Crystal & Space group & Case & Method & Remark & Result \\
\hline
GaN & - & complex of a Ca substitutional on Ga and a Ga self-interstitial (Ca$_\text{Ga}$–Ga$_\text{i}$) & DFT-r2SCAN & - & (+2/0) level relative to the valence band maximum 2.46 eV \\
Sr$_7$GeN$_6$ & Pbcn, no. 60 & H in an interstitial position (H$_\text{i}$) & DFT-HSE06 & further charges may be stable & (+1/−1) level relative to the valence band maximum 2.06 eV; (+1/−1) level's depth below the conduction band minimum 0.10 eV \\